Calculated properties

| crystal | space group | case | method | remark | result |
|---|---|---|---|---|---|
| monoclinic hafnium oxide | - | F at the O position paired with Al at the Hf position, in its lowest form at each charge | r2SCAN | not checked against measurements | lowest eigenvalue of the elastic dipole tensor in charge state 0 (positive for lattice expansion) -10.7 eV; intermediate eigenvalue of the elastic dipole tensor in charge state 0 (positive for lattice expansion) -4.8 eV; largest principal value of the elastic dipole tensor in charge state 0 (positive for lattice expansion) 0.9 eV |
| sinoite (disilicon dinitride oxide) | - | H interstitial defect, in the lowest form on its migration path | HSE06 | a rival form or path lies close; not checked against measurements | lowest eigenvalue of the elastic dipole tensor in charge state +1, with the Fermi level at the VBM (positive for lattice expansion) -4.4 eV; median eigenvalue of P$_{ij}$ for q = +1 and E$_F$ = E$_v$ (positive = lattice expansion) -2.9 eV; largest principal elastic dipole component, q = +1, Fermi level referenced to and set at the VBM (positive sign for lattice dilation) -1.8 eV |
| 3C-SiC | F-43m | Cr on Si's site, in its lowest form at each charge | DD-r²SCAN | not checked against measurements | lowest eigenvalue of the elastic dipole tensor in charge state +1, with the Fermi level at the VBM (positive for lattice expansion) 1.0 eV; median eigenvalue of P$_{ij}$ for q = +1 and E$_F$ = E$_v$ (positive = lattice expansion) 1.0 eV; largest principal elastic dipole component, q = +1, Fermi level referenced to and set at the VBM (positive sign for lattice dilation) 2.6 eV |
| sapphire (alumina) | - | Mo interstitial defect, in its lowest form at each charge | r2SCAN | the supercell may bias an open shell's anisotropy; not checked against measurements | lowest eigenvalue of the elastic dipole tensor in charge state +2, with the Fermi level at the VBM (positive for lattice expansion) 24.7 eV; median eigenvalue of P$_{ij}$ for q = +2 and E$_F$ = E$_v$ (positive = lattice expansion) 24.7 eV; largest principal elastic dipole component, q = +2, Fermi level referenced to and set at the VBM (positive sign for lattice dilation) 45.4 eV |
| beta-gallium oxide | - | H interstitial defect paired with N at the O position, in its lowest form at each charge | r2SCAN | not checked against measurements | lowest eigenvalue of the elastic dipole tensor in charge state 0 (positive for lattice expansion) 2.1 eV; intermediate eigenvalue of the elastic dipole tensor in charge state 0 (positive for lattice expansion) 4.1 eV; largest principal value of the elastic dipole tensor in charge state 0 (positive for lattice expansion) 5.2 eV |
| B1 magnesium oxide | - | As interstitial defect, in the lowest form on its migration path | HSE06 | not checked against measurements | lowest eigenvalue of the elastic dipole tensor in charge state -1, with the Fermi level at the VBM (positive for lattice expansion) 37.5 eV; median eigenvalue of P$_{ij}$ for q = -1 and E$_F$ = E$_v$ (positive = lattice expansion) 44.4 eV; largest principal elastic dipole component, q = -1, Fermi level referenced to and set at the VBM (positive sign for lattice dilation) 44.4 eV |
| wurtzite GaN | P63mc | interstitial Ru, in the lowest form on its migration path | r2SCAN | not checked against measurements | lowest eigenvalue of the elastic dipole tensor in charge state +2, with the Fermi level at the VBM (positive for lattice expansion) 8.6 eV; median eigenvalue of P$_{ij}$ for q = +2 and E$_F$ = E$_v$ (positive = lattice expansion) 22.1 eV; largest principal elastic dipole component, q = +2, Fermi level referenced to and set at the VBM (positive sign for lattice dilation) 22.1 eV |
| IGZO | P2/m | Ga-site vacancy paired with W at the In position, with its cations ordered, in its lowest form at each charge | DD-r²SCAN | the supercell may bias an open shell's anisotropy; not checked against measurements | lowest eigenvalue of the elastic dipole tensor in charge state +1, with the Fermi level at the VBM (positive for lattice expansion) -1.2 eV; median eigenvalue of P$_{ij}$ for q = +1 and E$_F$ = E$_v$ (positive = lattice expansion) 2.8 eV; largest principal elastic dipole component, q = +1, Fermi level referenced to and set at the VBM (positive sign for lattice dilation) 5.6 eV |
| α-quartz silica | - | Ge interstitial defect, in the lowest form on its migration path | PBEsol | not checked against measurements | lowest eigenvalue of the elastic dipole tensor in charge state +2, with the Fermi level at the VBM (positive for lattice expansion) -0.1 eV; median eigenvalue of P$_{ij}$ for q = +2 and E$_F$ = E$_v$ (positive = lattice expansion) 1.0 eV; largest principal elastic dipole component, q = +2, Fermi level referenced to and set at the VBM (positive sign for lattice dilation) 5.9 eV |
| β-silicon nitride | P6$_3$/m | Sn at the Si position, in its lowest form at each charge | r2SCAN | not checked against measurements | lowest eigenvalue of the elastic dipole tensor in charge state 0 (positive for lattice expansion) 16.1 eV; intermediate eigenvalue of the elastic dipole tensor in charge state 0 (positive for lattice expansion) 19.4 eV; largest principal value of the elastic dipole tensor in charge state 0 (positive for lattice expansion) 20.3 eV |
| monoclinic zirconia | - | N interstitial defect, in its lowest form at each charge | HSE06 | the supercell may bias an open shell's anisotropy; not checked against measurements | lowest eigenvalue of the elastic dipole tensor in charge state +2, with the Fermi level at the VBM (positive for lattice expansion) 4.0 eV; median eigenvalue of P$_{ij}$ for q = +2 and E$_F$ = E$_v$ (positive = lattice expansion) 8.1 eV; largest principal elastic dipole component, q = +2, Fermi level referenced to and set at the VBM (positive sign for lattice dilation) 11.4 eV |
| diamond cubic silicon | - | H interstitial defect paired with a C interstitial defect, in its lowest form at each charge | r2SCAN | - | lowest eigenvalue of the elastic dipole tensor in charge state -1, with the Fermi level at the VBM (positive for lattice expansion) -5.6 eV; median eigenvalue of P$_{ij}$ for q = -1 and E$_F$ = E$_v$ (positive = lattice expansion) 2.8 eV; largest principal elastic dipole component, q = -1, Fermi level referenced to and set at the VBM (positive sign for lattice dilation) 14.0 eV |
| wurtzite AlN | P63mc | interstitial O, in its lowest form at each charge | HSE06 | not checked against measurements | lowest eigenvalue of the elastic dipole tensor in charge state 0 (positive for lattice expansion) 7.2 eV; intermediate eigenvalue of the elastic dipole tensor in charge state 0 (positive for lattice expansion) 11.9 eV; largest principal value of the elastic dipole tensor in charge state 0 (positive for lattice expansion) 16.8 eV |
| bixbyite In2O3 | Ia-3 | Ru on In's site, in its lowest form at each charge | DD-r²SCAN | the supercell may bias an open shell's anisotropy; not checked against measurements | lowest eigenvalue of the elastic dipole tensor in charge state +1, with the Fermi level at the VBM (positive for lattice expansion) -7.8 eV; median eigenvalue of P$_{ij}$ for q = +1 and E$_F$ = E$_v$ (positive = lattice expansion) -6.2 eV; largest principal elastic dipole component, q = +1, Fermi level referenced to and set at the VBM (positive sign for lattice dilation) -5.8 eV |